Computed values

FeCo3Ga2 (P4/mmm), (101) facet, 8.1 Å film; r2SCAN (remark: doubtful); magnetization M 1.21 μB/atom
Mo12Ir2PtAl (Pmm2), neutral missing Ir atom (v_{Ir}) (site 1 of 2), 32-atom cell, from the pure elements; MACE-MPA-0 (machine-learned potential); E_form 3.06 eV
TiPt5P (P4/mmm), Hf substituting for Ti, 1 in 4; LDA; density of states within about 0.4 eV of the Fermi energy 0.585 states/eV per atom
ScNbGe (P4/nmm); AM05; E_form -0.69 eV/atom